DFT results

Within scalar-relativistic PBE0, a two-atom system of uncharged Ru and Cd in free space (lowest-energy electronic solution found, vs. two non-interacting atoms) (remark: not checked against measurements) is found to have a pair potential V(r) at r = 1.4 Å of 41.73 eV, a pair potential V(r) at r = 1.5 Å of 27.81 eV, a pair potential V(r) at r = 1.6 Å of 18.70 eV, a pair potential V(r) at r = 1.8 Å of 7.673 eV, a pair potential V(r) at r = 2 Å of 2.835 eV and a pair potential V(r) at r = 2.2 Å of 0.851 eV. The recoil ejection of Cl from the surface of TiN (100) (bare starting surface, added chlorine coverage 1.4 nm⁻²) (outermost Cl coordinated to 1 Ti of the surface, one run after a 4.477 eV kick straight out along the normal, lateral cell area 0.71 nm², 0 K) was studied in r2SCAN molecular dynamics (remark: the fragment may still share charge with the slab where its flight was stopped), where its Cl kinetic energy perpendicular to the surface at 10.5 fs equals 3.89 eV, its Cl kinetic energy perpendicular to the surface at 22.88 fs equals 2.99 eV, its Cl kinetic energy perpendicular to the surface at 37.06 fs equals 2.29 eV, its Cl kinetic energy perpendicular to the surface at 50.33 fs equals 1.89 eV and its Cl kinetic energy perpendicular to the surface at 67.17 fs equals 1.63 eV. Y-substituted InAs (F-43m, In-site dopant fraction 6.25%, dopant concentration 1.1×10²¹ cm⁻³) (neutral dopants in a periodic supercell, lattice constants fixed at the undoped r2SCAN+rVV10 values, without SOC) was studied in DFT (r2SCAN) (remark: not checked against measurements), where its host-core-aligned shift of the valence band maximum (VBM) with doping equals -0.131 eV, its spectral weight PKm(k) of the valence band edge state equals 93 %, its yttrium character of the valence band edge equals 4.6 %, its doping-induced conduction band edge shift (aligned at the host cores) equals 0.208 eV, its spectral weight retained by the conduction band edge equals 88 % and its yttrium character of the conduction band edge equals 1.3 %. Within ωB97M-V/SMD//B3LYP-D4, the aqueous Ge(GeH3)2(OH)-SiH3 + HF2⁻ reaction (Ge–Si cleavage, SiGe cluster model) (direct mechanism with no adduct intermediate, 3 additional explicit waters, etchant concentration 1 mol/L) (remark: this method missed its lab check; ωB97M-V's barriers for Ge and SiGe are far above those from measured etch rates) is found to have a ΔG‡ component at 25 °C from the electronic energy in vacuum of -7.8 kJ mol⁻¹, a continuum solvation correction ΔΔG_solv to the free-energy barrier at 25 °C of 88.3 kJ mol⁻¹, a zero-point correction to the Gibbs free energy barrier at 25 °C of 6.7 kJ mol⁻¹, a finite-temperature enthalpy correction to the Gibbs free energy barrier (without ZPVE) at 25 °C of -1.6 kJ mol⁻¹ and a contribution of the entropy of activation to ΔG‡ at 25 °C (−TΔS‡) of 59.7 kJ mol⁻¹. An O atom (bonded to 4 Zn; 3.04 Å from the defect) at an O vacancy (charge +2; the missing O was bonded to 2 Ga and 1 Zn; nearest metals Zn at 2.7 Å, Ga at 2.7 Å, Ga at 3.1 Å, Zn at 3.7 Å and Ga at 3.8 Å) in a-GaZnO (Ga:Zn = 1:1) was studied in LAK on r2SCAN geometries (remark: such values missed their lab check; a learned potential made the glass), where its C_Q(¹⁷O) equals 1.88 MHz. Within rev-vdW-DF2//PBE0-D3(BJ), the gas-phase reaction Co(iPr-amd)2 → Co(iPr-amd)(CH3) + CH3CH(CH3)NC(CH3)NCHCH3 (iPr-amd: N,N'-diisopropylacetamidinate) (remark: the same calculation in ωB97M-V missed its lab check on main-group barriers; the saddle lies below the separated products) is found to have an activation enthalpy ΔH‡ at 298 K, one step of 186.6 kJ mol⁻¹. Within DFT (r2SCAN), w-Al0.75Sc0.25N with 8.33% As on the anion sublattice (zero external stress, random alloy modelled by one Al36Sc12N44As4 SQS, no domain walls) (remark: not checked against measurements) is found to have an e33 of 2.14 C m⁻², an e31 of -0.56 C m⁻², an e15 of -0.20 C m⁻² and an effective piezoelectric stress coefficient e31,f of a clamped film of -1.49 C m⁻². An O atom (bonded to 2 In, 1 Ga and 1 Zn at 1.89 to 2.28 Å) in amorphous 5:1:6 indium-gallium-zinc oxide (non-defective cell, melt-quench realization 3) was studied in r2SCAN with semicore states (remark: such values missed their lab check; a learned potential made the glass), where its C_Q(¹⁷O) equals 3.06 MHz. A vacant As lattice site in zinc-blende GaAs (in the q = +1 charge state) was studied in DFT-PBEsol (remark: a lower structure may have been missed; this charge state may not be the stable one), where its vacancy–Ga distance (2 nearest Ga atoms) equals 2.01 Å and its vacancy–Ga distance (3rd to 4th nearest Ga atoms) equals 2.86 Å. Within DFT-PBEsol, a random distribution of interstitial nitrogen in Ti [P63/mmc] (12.0 for every 100 atomic sites of the perfect crystal) is found to have an electronic density of states at the Fermi energy, N(EF) of 0.77 states/(eV atom). Bis(ethylcyclopentadienyl)ruthenium adsorbed on a full inhibitor layer of benzotriazole (bound by benzotriazole → C6H4N3* + ½ H2; 4.7 per nm²) on bare Cu(111) surface (1.48 nm² surface unit cell) was studied in r2SCAN+rVV10, where its shortest H(molecule)–H(inhibitor) distance equals 2.17 Å, its height of the precursor Ru atom above the topmost heavy atom of the undisturbed layer equals 3.2 Å and its net charge of the adsorbed molecule by Bader charge analysis equals 0.00 e. A Zn atom (bonded to 4 O; to 5 O without the defect; 3.78 Å from the defect) at interstitial H (charge -1; as a hydroxyl; nearest metals Zn at 2.5 Å, In at 2.7 Å, Ga at 2.7 Å, Ga at 2.9 Å and Ga at 3.0 Å) in amorphous 2:1:2 indium-gallium-zinc oxide was studied in DFT (r2SCAN) (remark: such values missed their lab check; a learned potential made the glass; it may ionize in a larger cell; metals trap two of the electrons, and in HSE06 such forms are almost never as stable as charge +1; includes a lasting rearrangement of the glass), where its electric quadrupole interaction constant C_Q(⁶⁷Zn) equals 30.4 MHz and its η (EFG) equals 0.14. the gas-phase dissociation Si(OH)4 → Si(OH)3 + OH was studied in CCSD(T)//ωB97X-D3(BJ) (remark: not checked against measurements), where its D_0 equals 5.92 eV. Within LAK + defect scattering theory, a C substitutional on Si in Pt1 Si1 [Pnma] (remark: not checked against measurements; the crystal distorts easily, so it may depend on the cell) is found to have a Tr(Δρ0)/(3c) (c → 0) of 20.9 μΩ cm per at.%. Within transition-state theory on optB88-vdW//r2SCAN+rVV10 (no better than guessing on published processes), the initial uptake of methoxo(methyl)bis(methylcyclopentadienyl)hafnium with no inhibitor on clean (111) surface of copper in comparison with amorphous HfO2 bearing 6.7 OH per square nanometer (P_prec = 10 Pa) (remark: r2SCAN+rVV10 missed its lab check on sticking probabilities; first steps on ideal surfaces, not a film's selectivity; one patch of a glass that a learned potential made; the limits are for a further step that takes 1 s or no time; this approach missed its lab check on selectivity; uptake on Cu(111) may be too high; uptake on HfO2 may be too low) is found to have a lower limit of log10 r_uptake(Cu(111)) − log10 r_uptake(HfO2) at 150 °C of -10.3, a lower limit of log10 r_uptake(Cu(111)) − log10 r_uptake(HfO2) at 250 °C of -9.7, a lower limit of log10 r_uptake(Cu(111)) − log10 r_uptake(HfO2) at 350 °C of -6.5, a log10(uptake rate on Cu(111) / uptake rate on HfO2) at 150 °C, upper limit of -1.0, a log10(uptake rate on Cu(111) / uptake rate on HfO2) at 250 °C, upper limit of -0.9 and a log10(uptake rate on Cu(111) / uptake rate on HfO2) at 350 °C, upper limit of -0.9. Within rev-vdW-DF2 with HSE06 band edges, a Sn substitutional on Ti in anatase (TiO2) (using elemental reference phases for the atomic chemical potentials) (remark: not checked against measurements) is found to have a formation energy with the Fermi level at midgap of 4.96 eV and a stable charge state q at midgap EF of 0.00 e.